Simulation summary

Compound  Space group  System  Theory  Result
lutetium copper telluride (LuCuTe2)  P3m1, No. 156  -  r²SCAN  density 7.47 g/cm³; energy above competing phases 35 meV/atom; cohesive energy 4.15 eV/atom
lead sesquioxide  R-3, No. 148  -  an optimally tuned hybrid (PBE-based, with a spin-orbit correction)  theoretical excess of the least direct gap over the band gap, by the optimally tuned hybrid 0.40 eV
Rb2GeSe3  C2/m, No. 12  -  GGA-PBE  density 3.62 g/cm³; energy above competing phases -28 meV/atom; cohesive energy 3.07 eV/atom
barium europium hafnium oxide (Ba2Eu2Hf3O10)  I4/mmm, No. 139  -  GGA-PBE  energy of formation -3.23 eV per atom
potassium iron oxide (KFe2O3)  Cm, No. 8  -  r2SCAN+U  energy of formation -1.55 eV per atom
Ga2CrS2Cl2  Cm, No. 8  bands: r2scan, kelvin: 600  r2SCAN+DMFT on the frontier bands at 600 K  instantaneous local moment along one axis by DMFT on the frontier bands 3.99 μB
intermetallic TiNb4  I4/mmm, No. 139  -  GGA-PBE  theoretical band gap 0.00 eV
iridium beryllium silicide (Ir2BeSi)  Fm-3m, No. 225  -  r²SCAN  energy of formation -0.69 eV per atom